Simulation summary

We ran r2SCAN on HSE06 geometries on Sr on Al's site in wurtzite AlN [P63mc] (charge +2, spin 3/2, about Cs symmetry, nucleus: Al with 4 N at 1.85 to 1.94 Å, 1.94 Å from the atom with the most spin, mean of 2 alike) (remark: the ground state is unsure) and found that its ²⁷Al nuclear quadrupole coupling constant (NQCC) is 9.04 MHz and its ∫(ρ↑ − ρ↓) dV over the atom's Voronoi cell is -0.003 electrons.
We ran HSE06 on the rhodium interstitial (Rhᵢ) in sapphire (Al₂O₃) (charge +2, spin 1/2, about Ci symmetry, nucleus: Al with 6 O at 1.82 to 1.99 Å, 3.73 Å from the atom with the most spin, mean of 2 alike) and found that its ²⁷Al nuclear quadrupole coupling constant (NQCC) is -3.93 MHz, its nuclear quadrupole coupling asymmetry η is 0.58, its ∫(ρ↑ − ρ↓) dV over the atom's Voronoi cell is 0.003 electrons, its Ns↑ − Ns↓ in the atom's PAW sphere is 0.001 electrons, its atomic p spin population ρp (PAW sphere) is 0.001 electrons and its integrated d spin density inside the atomic PAW sphere is 0.001 electrons.